First-principles data

[r²SCAN+rVV10] clean Si(100)-p(2×2) surface with asymmetric dimers, Cl atom (bonded to Si of the surface) of reacted SiMe2Cl2 (split into C2H6ClSi (on Si) and Cl (on Si)), at a coverage of 0.85/nm² (remark: other products may be lower): bond length Cl-Si (to the surface) = 2.09 Å, height above the adsorbate-free surface's top heavy atom = 1.6 Å